First-principles data

InGaZnO4 (P2/m), Os on Ga's site, Ga and Zn ordered in rows, charge +2, spin 1/2, about Cs symmetry, nucleus: In with 6 O at 2.13 to 2.26 Å, 3.68 Å from the atom with the most spin, mean of 2 alike
functional: r2SCAN on HSE06 geometries
remark: the sign means little, as η is near 1
e²Qq/h of ¹¹⁵In: 149 MHz

wurtzite-type GaN with yttrium substituted on 33.3% of the cation sites, (0001) film, εxx = εyy = -3%, single SQS cell (Ga32Y16N48), single ferroelectric domain
functional: r2SCAN meta-GGA
remark: not checked against measurements
e33: 0.94 C/m2
e31: -0.80 C/m2
e15: -0.68 C/m2
substrate-clamped piezoelectric coefficient (e31,f): -1.24 C/m2

clean C54-TiSi2(001) slab, surface Ti atom (bonded to 8 Si, and to S of the adsorbate; level with the adsorbate-free surface's top heavy atom) beside intact adsorbed BuSH, adsorbate coverage of 0.64 per nm²
functional: PBEsol ΔSCF on r2SCAN+rVV10 geometries
remark: its lab check passed, but had no case like this; the thin slab distorts; the surface is metastable, as it has a lower form; its calibration, in a metal, may not carry over
binding energy of the Ti 2p3/2 photoemission line (zero at the Fermi level, calibrated using one measured line): 453.83 eV

parallel-stacked bilayer WS2 in AbA BcB registry, vertical pressure Pz = 8 GPa, site labels in bottom-up order, uppercase anions
functional: HSE06 on r2SCAN+rVV10 geometries
remark: not checked against measurements
splitting between the two highest valence bands at K: 163 meV
V_top − V_bottom (mean electrostatic potential at each layer's atoms): -135.0 mV

CH2CHCH2* + O* → CH2CHCH* + OH* on Ni(111)
functional: rev-vdW-DF2
remark: this method missed its lab check
transition-state energy relative to the separately adsorbed reactants: 1.23 eV

polar orthorhombic (Pca21) ZrO2 with In on 3.12% of the cation sites and Ta on 3.12% of the cation sites, stress-free, one quasi-random Zr30InTaO64 cell, uniform polarization reversal with oxygen crossing the cation planes, through Pbcm
functional: r2SCAN meta-GGA
remark: the same calculation in r2SCAN+rVV10 missed its lab check; real films switch at far lower fields
forward intrinsic coercive field (maximum-slope estimate from the switching path): 14.7 MV/cm
intrinsic coercive field from max. dE/dP along the path, backward switching: 14.7 MV/cm

orthorhombic (oIII, Pca2_1) HfO2 with 3.12% of its oxygen sites left vacant without charge compensation, (111) film at -2% biaxial strain, Hf32O62 cell, uniform polarization reversal through the tetragonal structure
functional: r2SCAN+rVV10
remark: not checked against measurements
switching barrier Eb: 69.4 meV per formula unit
energy difference between the reversed and initial states at fixed dopant positions: -1.3 meV per formula unit
ferroelectric polarization Ps along c, half of the total reversal 2P_s: 59.6 μC cm⁻²
out-of-plane spontaneous polarization: 35.6 μC cm⁻²

polar orthorhombic Hf0.5Zr0.5O2 (space group Pca2_1) with 6.25% of the cations replaced by La and 6.25% by Ta, stress-free, one Hf14Zr14La2Ta2O64 SQS, homogeneous ferroelectric reversal, oxygen shifting across the cation planes via the Pbcm phase
functional: DFT (PBEsol)
remark: the same calculation in r2SCAN+rVV10 missed its lab check; real films switch at far lower fields
forward intrinsic coercive field (maximum-slope estimate from the switching path): 16.7 MV/cm
intrinsic coercive field from max. dE/dP along the path, backward switching: 15.9 MV/cm

pair of neutral Tc and Ba atoms in vacuum, lowest-lying state found, rV(r)/(Z_1Z_2) in atomic units
functional: scalar-relativistic r2SCAN
remark: not checked against measurements; r2SCAN's free Tc atom has a configuration that isn't the lowest in CCSD(T)
screening function at an interatomic distance of 1.8 Å: 0.000204
screening function at an interatomic distance of 2 Å: -9.59e-06
screening function at an interatomic distance of 2.2 Å: -9.87e-05

amorphous InGaZnO_x (In/Ga/Zn molar ratio 4/2/3), O atom (bonded to 2 In and 2 Zn; 2.95 Å from the defect) at an O vacancy holding one H (charge +1; as H on metal; the missing O was bonded to 2 In and 2 Ga; nearest metals Ga at 1.8 Å, Ga at 2.1 Å, In at 2.5 Å, In at 2.5 Å and Zn at 3.2 Å)
functional: r2SCAN meta-GGA
remark: not checked against measurements; a learned potential made the glass; without the cell's charged background, about 0.2 eV higher per unit of positive charge; with the core hole its sign may differ
initial-state contribution to the O 1s binding energy shift from the average over O atoms in the defect-free film: 0.06 eV
initial-state oxygen 1s core-electron binding energy minus that of the same atom without the defect: 0.02 eV

bare wz-ZnO(10-10), reaction Zn(dmae)* + Hdmae(g) → Zn(dmae)2* + H* (on O) (dmae = 2-dimethylaminoethoxide) at a top Zn atom (originally bonded to 3 O), periodic surface cell, 1.34 nm² in area
functional: ωB97M-V//r2SCAN+rVV10
remark: not checked against measurements; crowded by its periodic images
reaction energy of the ligand's uptake: -2.64 eV

amorphous In-Ga-Zn oxide (In:Ga:Zn = 2:2:1), O atom (bonded to 1 Ga and 2 Zn; 1.62 Å from the defect) at interstitial H (charge -1; as a hydroxyl; nearest metals Ga at 2.4 Å, Zn at 2.6 Å, Zn at 2.6 Å, In at 2.8 Å and Ga at 2.9 Å)
functional: r2SCAN meta-GGA
remark: not checked against measurements; a learned potential made the glass; it may ionize in a larger cell; metals trap two of the electrons, and in HSE06 such forms are almost never as stable as charge +1; without the cell's charged background, about 0.2 eV higher per unit of positive charge; with the core hole its sign may differ
initial-state contribution to the O 1s binding energy shift from the average over O atoms in the defect-free film: -0.24 eV
initial-state oxygen 1s core-electron binding energy minus that of the same atom without the defect: 0.31 eV

amorphous In-Ga oxide (In:Ga = 1:5), Ga atom (bonded to 5 O; 2.47 Å from the defect) at interstitial H (charge -1; as H on metal; nearest metals Ga at 1.7 Å, In at 2.3 Å, Ga at 2.5 Å, In at 2.8 Å and In at 3.1 Å)
functional: r2SCAN meta-GGA
remark: such values missed their lab check; a learned potential made the glass; usually not the lowest form at this charge
gallium-71 quadrupolar coupling C_Q: -13.5 MHz
asymmetry ηQ of the quadrupole coupling tensor: 0.63

SiClCH2CHCH2 adsorbed on the Co/Si-terminated CoSi(100) surface
functional: RPBE//rev-vdW-DF2
remark: the same calculation in rev-vdW-DF2 missed its lab check
ΔEf [CH4(g)/SiH4(g)/HCl(g)/H2(g) reference]: 1.81 eV

bare (110) surface of rutile TiO2, etch step Cl2(g) → Cl (on 1 O) + Cl (on 1 Ti) (Cl2 breaking its Cl-Cl bond), periodic surface cell, 1.15 nm² in area
functional: r2SCAN+rVV10
remark: sensitive to the slab's thickness
Cl···Cl separation in the transition state, a bond that is broken: 2.26 Å
lower bound on the imaginary frequency of the first-order saddle point: 132 cm^-1

reaction Rh(chd)* → Rh(cyclo[CH2CHCHCHCHCH])* + H* on Rh(211), chd: 1,3-cyclohexadiene
functional: r2SCAN+rVV10//rev-vdW-DF2
remark: this method puts whole depositions too far uphill; the slab's lower magnetic state isn't used
reaction energy with each species adsorbed separately: -0.55 eV

the gas-phase reaction GeCl2(OiPr)2 → GeCl(OiPr)2 + Cl
functional: ωB97M-V//PBE0-D3(BJ)
bond dissociation energy at 298 K (as an enthalpy): 391.3 kJ/mol
Gibbs free energy of reaction at 298 K and 1 bar: 347 kJ/mol
Gibbs free energy of reaction at 500 K and 1 bar: 317 kJ/mol
Gibbs free energy of reaction at 700 K and 1 bar: 287 kJ/mol

the gas-phase dissociative electron attachment e⁻ + TiEtCl → TiCl⁻ + C2H5
functional: CCSD(T)//ωB97X-D3(BJ)
remark: not checked against measurements
Eth (thermochemical, 0 K): 1.41 eV

beta-silicon nitride, interstitial hydrogen next to an aluminum dopant on a silicon site, ground-state structure at each charge state q
functional: DD-r2SCAN
remark: not checked against measurements
relaxation volume in charge state 0: 6.0 Å³
rate of change of formation energy with (001) in-plane biaxial tensile strain at charge 0: -150 meV/%
rate of change of the formation energy with uniaxial-stress tensile strain along [100], q = 0, lowest value over orientations: -57 meV/%
highest slope of formation energy vs. tensile strain among defect orientations, uniaxial stress along [100], charge 0: -22 meV/%

amorphous SiO2 with 4.1 OH per nm², reaction O-H* + HfCp(NMe2)3 → O-Hf(C5H5)(NMe2)2* + HNMe2 (HfCp(NMe2)3 = (cyclopentadienyl)tris(dimethylamido)hafnium) at a full inhibitor layer of 2,2,6,6-tetramethyl-3,5-heptanedione (enol) (bound by Hthd + OH* → C11H19O2* + H2O; 1.4 per nm²), 1.45 nm² cell, gas at 10 Pa
functional: transition-state theory on optB88-vdW//r2SCAN+rVV10
remark: not checked against measurements; one patch of a glass that a learned potential made; the reference layer relaxed to a lower form; the slab has a lower form; with estimated vibrations
log10 of net reaction events per site per second at 150 °C, disregarding competing reactions: -8.9
log10 of net reaction events per site per second at 250 °C, disregarding competing reactions: -8.3
log10 of net reaction events per site per second at 350 °C, disregarding competing reactions: -7.8

surface reaction CH3CH2NHCH3_ads → CH3CHNHCH3_ads + H_ads on single-crystal Ru(0001)
functional: rev-vdW-DF2
remark: not checked against measurements
reaction energy with each species adsorbed separately: -0.35 eV

bare TiN(100), reaction Ru(tmm)(CO)3 → Ru(tmm)(CO)2* + CO* (Ru(tmm)(CO)3 = tricarbonyl(trimethylenemethane)ruthenium) at a full inhibitor layer of aniline (bound by aniline → C6H6N* + ½ H2; 4.5 per nm²), less one molecule per cell,, 1.78 nm² cell
functional: optB88-vdW//r2SCAN+rVV10
remark: not checked against measurements
reaction energy to the adsorbed products, relative to the separated reactants: -0.02 eV

zinc-blende aluminum phosphide, germanium dopant on a phosphorus site, defect charge -1, concentration 1e20 cm⁻³, carrier-phonon scattering not included
functional: r2SCAN + T-matrix and Boltzmann transport
remark: this method missed its lab check on dopants that give free carriers; the defect's scattering is probably a little low
average phonon-defect scattering rate at 1 THz due to force-constant changes only: 0.013 ns⁻¹
average phonon-defect scattering rate at 1.5 THz due to force-constant changes only: 0.072 ns⁻¹
average phonon-defect scattering rate at 2 THz due to force-constant changes only: 0.27 ns⁻¹
average phonon-defect scattering rate at 3 THz due to force-constant changes only: 3.0 ns⁻¹
average phonon-defect scattering rate at 4 THz due to force-constant changes only: 28 ns⁻¹
average phonon-defect scattering rate at 6 THz due to force-constant changes only: 33 ns⁻¹

Ru substituting for Al at the coincidence interface of RuAl(110) with Si-terminated 3C-SiC(111), one antisite atom per 1.64 nm², matched at 13:20 surface cells, rotated by 16.1°, SiC strained by 0.8% and -1.3%
functional: r2SCAN meta-GGA
remark: not checked against measurements; an idealized interface, with no sites tried inside the SiC; the host has moments that may be an artifact; includes a transfer of charge that parted faces wouldn't have
free-surface segregation energy from a substitutional site in bulk RuAl (negative if bound) (antisite atom on the SiC fracture surface): 1.76 eV

product complex of the gas-phase ligand exchange Ru(C2H5)Cp(CO)2 + AlH(CH3)2 → RuHCp(CO)2 + Al(C2H5)(CH3)2, multiplicity: singlet
functional: ωB97X-D3(BJ)
Ru–C distance (bond broken in the reaction): 4.00 Å
MBO of the Ru–C bond that breaks in the reaction: 0.00
Al–H distance (bond broken in the reaction): 1.95 Å
MBO of the Al–H bond that breaks in the reaction: 0.18
d(Ru–H) for the bond formed by the reaction: 1.60 Å
Ru-H MBO (bond formed on reaction): 0.69

amorphous Al2O3 with 7.2 OH per nm², reaction O-H* + MoO2Cl2 → O-MoO2Cl* + HCl at a full inhibitor layer of ethanol (bound by EtOH + OH* → C2H5O* + H2O; 5.4 per nm²), less one molecule per cell,, 1.11 nm² cell
functional: r2SCAN+rVV10
remark: one patch of a glass that a learned potential made; the slab has a lower form
reacting H-Cl distance at the transition state: 1.46 Å
reacting Mo-O distance at the transition state: 2.12 Å
reacting O-H distance at the transition state: 1.33 Å
reacting Mo-Cl distance at the transition state: 3.60 Å

reaction SiH3SiH2* → SiH3* + SiH2* on Mo/Si-terminated tetragonal MoSi2(110)
functional: harmonic transition-state theory on optB88-vdW//rev-vdW-DF2
remark: the same calculation in rev-vdW-DF2 missed its lab check on barriers
log10 of the site-normalized backward rate constant in s⁻¹ at unit coverages, 300 °C: 8.3

Mg-doped polar orthorhombic Hf0.5Zr0.5O2 (Pca2₁) with Mg on 6.25% of cation sites and charge-compensating vacancies on 3.12% of O sites, stress-free, one Hf15Zr15Mg2O62 SQS, monodomain, 1 = long axis, 3 = polarization direction with fluorite as the nonpolar reference
functional: HSE06 hybrid DFT
remark: not checked against measurements
piezoelectric tensor component d33: -0.6 pm/V
piezoelectric tensor component d31: -2.1 pm/V
piezoelectric tensor component d32: -1.9 pm/V
piezoelectric tensor component d15: -1.0 pm/V
piezoelectric tensor component d24: 7.6 pm/V
thin-film piezoelectric coefficient d33,f along c, substrate-clamped: -1.74 pm/V

fourth transition state in the aqueous cleavage of the Si-N bond of Si(NH2)3-NHSi(CH3)3 (a cluster model of SiCN) by water (helped by H3PO4), 3 further explicit waters, etchant at 1 mol/L, associative path; at this point: Si-O forms
functional: ωB97M-V/SMD//B3LYP-D4
Wiberg bond order (WBO) of the silicon–nitrogen bond to the leaving group: 0.82
IAO partial charge of the central Si: 1.75 e
IAO partial charge of the leaving nitrogen atom: -1.18 e
Wiberg bond index (WBI) for the incipient Si–O bond: 0.09

Ti-doped tetragonal ZrO2 (P42/nmc) with 6.25% of the cation sites substituted, epitaxial constraint: polar phase (111), biaxial strain +1%, orientation of lowest energy for this phase, 1 SQS, Zr30Ti2O64
functional: DFT (PBEsol)
remark: the same calculation in r2SCAN+rVV10 missed its lab check
relative energy (polar Pca2_1 film = 0): 15.9 meV per formula unit

cubic gallium arsenide (F-43m), relaxed [100] tensile loading at a fixed hydrostatic pressure of −2 GPa, stress and strain measured from equilibrium at that pressure
functional: r2SCAN meta-GGA
ΔV/V0 at 1% tensile strain: 0.4 %
ΔV/V0 at 2.5% tensile strain: 1.2 %
ΔV/V0 at 5% tensile strain: 2.4 %
ΔV/V0 at 7.5% tensile strain: 3.8 %
ΔV/V0 at 10% tensile strain: 5.4 %
ΔV/V0 at 12.5% tensile strain: 7.0 %

amorphous InGaZnO_x (In/Ga/Zn molar ratio 2/1/1), H atom (neighbours Ga at 1.58 Å (which has 4 O); nearest O at 2.56 and 2.61 Å; H at 2.16 Å) at an O vacancy holding two H (charge 0; as two H on metals; the missing O was bonded to 2 Ga and 1 Zn; nearest metals Ga at 1.9 Å, Zn at 1.9 Å, Ga at 2.2 Å, Ga at 2.8 Å and In at 3.6 Å)
functional: LAK on r2SCAN geometries
remark: such values missed their lab check, which had only other elements; a learned potential made the glass; includes a lasting rearrangement of the glass
C_Q (e²qQ/h) of ²H: 0.074 MHz
asymmetry ηQ of the quadrupole coupling tensor: 0.10